Crystal & Symmetry & Case & Method & Strain energy [meV/atom] & Mean in-plane stress (negative in compression) [GPa] \\
\hline
ordered Ba$_{0.5}$Ca$_{0.5}$AgAs & P$\bar{3}$m1 & under biaxial strain of -2% in the (11$\bar{2}$0) plane & LDA+SOC & 6.908 & -2.482 \\